DFT-r2SCAN predicts that a Zn atom (bonded to 4 O; to 5 O without the defect; 2.44 Å from the defect) at an O vacancy holding one H (charge +1; as H on metal; the missing O was bonded to 2 Ga and 1 Zn; nearest metals Ga at 1.9 Å, Zn at 2.4 Å, Ga at 2.9 Å, Ga at 3.0 Å and In at 3.5 Å) in amorphous InGaZnO4 (a-InGaZnO4) (remark: such values missed their lab check; a learned potential made the glass) has a ⁶⁷Zn quadrupole coupling C_Q (eQV_zz/h) of 26.7 MHz and an electric-field-gradient (EFG) asymmetry η of 0.16. DFT-r2SCAN gives a complex of a vacant O site and a substitutional C impurity at the O site in sapphire (Al2O3) (in its lowest form at each charge) (remark: the supercell may bias an open shell's anisotropy; not checked against measurements) a lowest principal elastic dipole moment at charge +1 and E_F = E_v (positive sign: defect expands the lattice) of 7.8 eV, an intermediate principal component of the defect elastic dipole in charge state +1, Fermi energy at the valence-band maximum, positive for a defect that expands the host of 13.0 eV and a largest principal value of the elastic dipole tensor in charge state +1 with the Fermi level at the VBM (positive for lattice expansion) of 16.4 eV. DFT-PBEsol gives Co at the coincidence interface of Ir(111) with Si-terminated 3C-SiC(111) (one solute atom per 0.77 nm², matched at 4:3 surface cells, rotated by 30°, SiC strained by 1.9% and 1.9%) (remark: the same calculation in r2SCAN missed its lab check; an idealized interface, with no sites tried inside the SiC; the conductor would break within itself first; includes a transfer of charge that parted faces wouldn't have) a ΔW_sep per solute atom (Rice-Wang), solute on the SiC fracture surface, negative for embrittlement of 0.33 eV. r2SCAN+rVV10//rev-vdW-DF2 predicts that the reaction SiCl2* → SiCl* + Cl* on Mo(321) (remark: the same calculation in rev-vdW-DF2 missed its lab check; no saddle, as the path falls straight to the products; a reactant or product has no intact minimum; further bonds break past the saddle) has a peak energy of the proposed reaction pathway with respect to the gaseous reactant of -4.46 eV. HSE06 + one-dimensional multiphonon theory gives an Ir interstitial defect in baddeleyite-type HfO2 (net spin 0 μB at charge +1 and 1 μB at charge 0) (remark: one charge is never the lowest (negative U); the carrier changes its orbital on the way; from an extrapolated curve; near or past the s-wave limit, so it only shows fast capture; such values missed their lab check badly, and real capture can be far faster) a direct MPE electron capture cross section at 300 K (initial charge +1) of 1.8e-14 cm², a direct MPE electron capture cross section at 150 K (initial charge +1) of 1.8e-15 cm², a direct MPE electron capture cross section at 450 K (initial charge +1) of 4.2e-14 cm², a nonradiative electron capture coefficient at 300 K, direct multiphonon emission, for a center initially in charge state +1 of 1.7e-07 cm³/s and an activation energy of the electron capture cross-section near 300 K, charge state +1 of 0.07 eV. LC-ωPBE-D3(BJ)/SMD//B3LYP-D4 predicts that the aqueous Si(OSiH3)3-OH + HCl reaction (Si–O cleavage, SiO2 cluster model) (3 further explicit waters, etchant at 1 mol/L, its parts already together, an alternative to the lowest path found, associative path) (remark: this method missed its lab check) has a free energy of activation ΔG_act (25 °C, max. rise from reactants or any prior minimum) of 81.8 kJ mol⁻¹. r2SCAN+rVV10 gives a loss peak (mostly the Si-H stretch of SiH bonded to three Si) in the infrared difference spectrum (after less before, reacting groups only, field normal to the surface, 20 cm-1 line width) of the step Cl* + H* → HCl(g) (at two bonded surface atoms (Si-Cl and Si-H)) on Si(110) with adsorbed H covering the rest of the surface (1.3 nm² cell) (remark: not checked against measurements; this method's intensities are noisy on Si and Ge, and weak ones by twofold or more; the product may have lower forms) a loss of infrared intensity per cell, expressed as that of a single line of equal height of 13 km/mol. r2SCAN on r2SCAN+rVV10 geometries gives the reaction Si-O + HBr → Si-Br + H-O of one molecule with one Si-O bond in amorphous SiO2 (at one 1.6 Å bond picked as typical, with the attacked Si bonded to 4 O, and the leaving O to 2 Si at an angle of 165° to the bond) (remark: not checked against measurements; a learned potential made the glass) an energy of the pre-reaction complex relative to the gas-phase molecule and the bare glass of -0.15 eV. transition-state theory on optB88-vdW//r2SCAN+rVV10 predicts that the reaction HfCpCl3 → Hf(C5H5)Cl2* + Cl* (HfCpCl3 = trichloro(cyclopentadienyl)hafnium) at a full inhibitor layer of aniline (bound by aniline → C6H6N* + ½ H2; 1.9 per nm²), less one molecule per cell, on pristine Ru(0001) (1.57 nm² cell, gas at 10 Pa) (remark: not checked against measurements; an unconfirmed saddle; the product can fall back, so it assumes a further step that takes 1 s; with estimated vibrations) has a log10(r_net / s⁻¹) per site at 150 °C, competing reactions neglected of 4.0, a log10(r_net / s⁻¹) per site at 250 °C, competing reactions neglected of 3.7 and a log10(r_net / s⁻¹) per site at 350 °C, competing reactions neglected of 3.3. scalar-relativistic Hartree-Fock predicts that a pair of neutral Kr and Sb atoms in vacuum (lowest electronic state found, relative to the separate atoms) (remark: not checked against measurements) has a potential energy of interaction with the atoms 0.7 Å apart of 937.9 eV, a potential energy of interaction with the atoms 0.8 Å apart of 574.0 eV, a potential energy of interaction with the atoms 0.9 Å apart of 357.8 eV, a potential energy of interaction with the atoms 1 Å apart of 232.0 eV, a potential energy of interaction with the atoms 1.1 Å apart of 156.2 eV and a potential energy of interaction with the atoms 1.2 Å apart of 108.0 eV. optB88-vdW on rev-vdW-DF2 geometries predicts that an ordered monolayer of the aminosilane C22H49NSi (O-H* + R-SiMe2(NMe2) → O-SiMe2R* + HNMe2, R = octadecyl) on 4H-SiC(0001), with one OH on each top Si atom (2.04 molecules per nm², 1 per cell) (remark: this kind of calculation missed its lab check; on the hexagonally stacked one of this polytype's two terraces; such changes were mostly too negative) has a ΔΦ (vacuum level shift, no band bending) of -0.01 eV. DFT-PBEsol gives Hf0.5Zr0.5O2 (polar orthorhombic Pca2₁) doped with Sc on 6.25% of the cation sublattice and charge-balanced by vacancies on 1.56% of O sites ((111) film at 0% biaxial strain, one quasi-random Hf15Zr15Sc2O63 cell, single domain, axis 1 the long one and 3 along the polarization as counted from fluorite) (remark: not checked against measurements) a clamped-film piezoelectric coefficient d33,f along the film normal of -1.42 pm/V. DFT-r2SCAN predicts that N substituting for As at the (110) antiphase boundary in InAs (space group F-43m) (after sliding sideways from the ideal structure, charge 0) has a Bader charge on N at the site closest to the fault plane of -1.36 e, a nearest-neighbor distance of N on the site nearest the fault plane of 1.978 Å, a Bader charge of N far from the fault of -1.44 e, a nearest-neighbor distance of N far from the fault of 2.247 Å and a relaxation volume far from the fault of -33.3 Å3. rev-vdW-DF2 predicts that the surface reaction H2O_ads + I_ads → HI_ads + OH_ads on Al-terminated Al3Ta(110) has a length of the breaking O-H bond in the transition state of 1.64 Å, a forming H-I bond distance at the TS of 1.71 Å, a modulus of the imaginary harmonic frequency of the transition structure on a rigid slab of 5 cm⁻¹, a transition-state net Bader charge of the adsorbate of -0.93 e and a ΔZPE‡ (forward) of -0.13 eV. r2SCAN+rVV10 gives a short-circuited Ir(001)/BaTiO3(001)/Ir(001) capacitor with a tetragonal P4mm film (17 cation planes thick, ending in BaO, fcc Ir strained to fit the film, abrupt single-domain model, planes counted from the interface that the polarization points away from) (remark: not checked against measurements) a layer-projected DOS at the Fermi energy, cation layer 13 of 1.7e-06 per eV per cation, a layer-projected DOS at the Fermi energy, cation layer 14 of 0.00034 per eV per cation, a layer-projected DOS at the Fermi energy, cation layer 15 of 0.00012 per eV per cation, a layer-projected DOS at the Fermi energy, cation layer 16 of 0.0065 per eV per cation and a layer-projected DOS at the Fermi energy, cation layer 17 of 0.015 per eV per cation. r2SCAN+rVV10 predicts that a (100)-cut slab of B1-GaN (Fm-3m) with 9 cationic layers and vacuum on both sides (bare) (remark: the same calculation in HSE06 missed its lab check; the k-mesh can miss a band edge) has an ionisation potential from the bulk valence band maximum averaged over the two faces of 4.88 eV. r2SCAN+rVV10 gives wurtzite Al0.75Sc0.25N with Gd on 4.17% of the cation sites (stress-free, one quasi-random Al34Sc12Gd2N48 cell) a mass density of 3.672 g/cm^3, an effective polar phonon wavenumber perpendicular to c of 607 cm⁻¹ and an effective polar phonon frequency along c of 498 cm⁻¹. r2SCAN ΔSCF on r2SCAN+rVV10 geometries gives a Br atom (bonded to Hf, and to Ti of the surface; one of 4 alike) of intact adsorbed HfBr4 on bare, unpassivated (100) TiN (coverage 0.86 per nm²) (remark: its lab check passed, but had no case like this) a BE(Br 3d5/2) relative to the Fermi edge with single-line experimental calibration of 69.93 eV. BEEF-vdW on rev-vdW-DF2 geometries predicts that an ordered monolayer of the phosphonic acid C10H6F17O3P (R-PO(OH)2 → RPO3H* + H*, R = 1H,1H,2H,2H-perfluorodecyl, H* on a surface anion) on bare (001)-oriented monoclinic WO3 surface (3.69 molecules per nm², 2 per cell) (remark: not checked against measurements; protons moved, so the layer isn't quite the equation's product) has an energy change per molecule on reaction of the gas with the uncoated surface (negative if energy is released) of -2.28 eV. ωB97M-V//ωB97X-D3(BJ) predicts that gaseous GaHEt (name: ethylhydridogallium) has a ΔE for cation relaxation from the neutral equilibrium structure of -1.04 eV and an anion energy change on optimisation from the neutral molecule's geometry of -0.38 eV. DFT-HSE06 predicts that a Ni interstitial defect in monoclinic Ga2O3 (remark: a lower state may be missing; a further charge may be stable; this method missed its lab check) has a lowest stable charge state of 0.00 e. HISS predicts that interstitial-type H defect near the boundary of non-crystalline HfO2 on non-crystalline In2O3 (0.9 Å into the amorphous HfO2 from interface 2, bonded to 1 O at charge +1, bonded to 2 In at charge -1, Fermi level at the VBM of amorphous In2O3, against H2 molecules) (remark: one site in one model; not converged with the cell's size; not checked against measurements) has a ΔE_f, charge state +1 of -4.14 eV. HSE06 + Boltzmann transport with a constant mean free path predicts that CaIr2Ge2 (space group I4/mmm) (r2SCAN structure) (remark: the same calculation in r2SCAN missed its lab check) has an apparent carrier concentration from the magnitude of the mean Hall coefficient at 295 K of 13.3 ×10²² cm⁻³ and a Hall mobility per nanometre of carrier mean free path (T = 295 K) of 0.246 cm2/V·s. B2GP-PLYP-D3(BJ)//ωB97X-D3(BJ) predicts that the gas-phase dissociative electron attachment e⁻ + BMe2(NMe2) → BMe2 + NMe2⁻ (remark: not checked against measurements) has a 0 K thermochemical threshold energy of 4.76 eV.